Simulation summary

r2SCAN predicts that Si3C [P-4m2] has an absolute ratio of negative- to positive-Grüneisen mode contributions to thermal expansion at 300 K, calculated with r²SCAN of 16 %, a fully quasi-harmonic mean linear thermal expansivity at T = 300 K computed with r2SCAN of 3.0 ppm/K and a r2SCAN mismatch in average coefficient of linear thermal expansion at 300 K against a target of 21 × 10⁻⁶/K of 18.0 ppm/K.
r2SCAN gives a (01-18)-oriented surface of Pr3Rh7Pd2 [R-3m] a surface formation energy of 1.75 J/m^2.
r2SCANh predicts that NaCaSiO3(OH) [P21] has an E_f of -2.64 eV atom⁻¹.
Boltzmann equation in the hybrid HSE06 gives Sr2MnHfO6 [I4/m] (temperature: 300) a phonon ⟨Γ/ω⟩ at 300 K (HSE06, BTE) of 2.92 % and a coherence (tunnelling) conductivity normalised to total κ_L at 300 K (HSE06 + BTE) of 13.00 %.
a calculation of effective masses (r2SCAN on HSE06's structure, without spin-orbit coupling) gives KInAl2Te4 [I422] an energy separation between the highest and second-highest valence bands at the VBM k-point of 0.10 eV.
r2SCAN gives Zr3ON [R-3] a magnetization M of 0.00 Bohr magnetons per atom.
Measurements on Cu (Fm-3m) find a density of 8.92 g/cm³ (fcc, 298 K) and a cohesive energy of 81 kcal/mol, or 3.51 eV per atom (fcc). r2SCAN+rVV10 gives fcc Cu a ρ of 9.34 g cm⁻³, an E_compound − E_competing phases of 0 meV/atom, a cohesive energy per atom of 4.13 eV atom⁻¹ and an electronic DOS g(E_F) of 0.28 per eV per atom.
r2SCAN gives CaAl2Si2 [P-3m1] a current spin polarization P (majority minus minority) of 0.00 %, an ω_p,min over all directions of 0.90 eV, a maximum directional plasma frequency ω_p,max of 1.52 eV, a ρ_0λ of 115.8 10⁻¹⁶ Ω m², a (ρλ)_min (best transport axis) of 94.3 10⁻¹⁶ Ω m² and a ρλ figure of merit along the least favorable axis of 212.3 10⁻¹⁶ Ω m².
r2SCAN gives Mg2Si2SbP3 [C2] an aa component of the lattice thermal conductivity tensor at 300 K (BTE with r2SCAN force constants) of 12.87 W/(m·K), a lattice thermal cond. κ_latt ∥ b (T = 300 K, r2SCAN, Boltzmann eq.) of 11.97 W/(m·K), a r2SCAN BTE lattice thermal conductivity along c at 300 K of 14.31 W/(m·K), a phonon mean-free-path at a normalised accumulated thermal conductivity of 0.5 at 300 K (Peierls–Boltzmann equation, r²SCAN) of 190.7 nm, an average lattice thermal conductivity κ_L at 300 K without isotope scattering (Boltzmann transport equation, r2SCAN) of 13.37 W/(m·K) and a proportion of heat-carrying phonon scattering due to four-phonon interactions in an r2SCAN BTE calculation at 300 K of 6.4 %.
anisotropic Eliashberg theory in r2SCAN gives Ti2VC3 [P-3m1] (spin-orbit: if heavy) a superconducting transition temperature from anisotropic Eliashberg theory in r2SCAN, including any correction for spin-orbit coupling of 4.0 K.
PBEsol gives Bi3AsSe2 [C2/c] a magnetization M of 0.00 Bohr magnetons per atom.
r2SCAN predicts that MnO(SeO4) [C2/c] has an E_f of -1.08 eV atom⁻¹.
r2SCAN predicts that W2Mo5 [R-3m] has a volume of 15.7 Å3/atom.
r2SCAN predicts that La5B2O2N4 [C2/m] has a theoretical band gap of 0.00 eV.
r2SCAN gives SmFeAl4 [P2_1/m] an E_f of -0.34 eV atom⁻¹.
r2SCAN predicts that the (111) surface of NdCu4Ag [F-43m] has a surface formation energy of 1.36 J/m^2.
In the lab, LiOH·H2O (C2/m) shows a density of 1510 kg/m³ (monoclinic, 298 K). optB86b-vdW predicts that LiOH·H2O [C2/m] has a ρ of 1.53 g cm⁻³ and an E_compound − E_competing phases of -21 meV/atom.
r2SCANh predicts that hexagonal Dy(OH)3 has an electronic contribution to the dielectric constant of 3.05, a frequency of the lowest-lying optic mode at the zone centre of 117 cm^-1 and a highest zone-centre phonon wavenumber with the longitudinal-optical (LO) correction of 3858 cm^-1.
r2SCAN gives Hf6C [P-3m1] a magnetization M of 0.00 Bohr magnetons per atom.
at 0 K, r2SCAN+rVV10 predicts that Cd4TeS3 [P-43m] has a maximum clamped Pockels coefficient r^S of 3.42 pm/V, a clamped Pockels figure of merit n³r maximised over direction of 51.7 pm/V and a largest clamped electro-optic figure of merit n³r/ε with ε along the field of 5.37 pm/V.
r2SCAN gives Y3Co4 [C2/m] a theoretical band gap of 0.00 eV.
r2SCAN gives Er6BeS5 [C2/m] an electron-phonon resistivity at 300 K of 27.2 micro-ohm cm.
a fit to the RPA's screening (on r2SCAN's bands) predicts that θ-Al2O3 has a range-separation parameter of 1.47 Å⁻¹.
r2SCAN predicts that BiGaTeO6 [P312] has a bulk modulus B_0 of 151 GPa.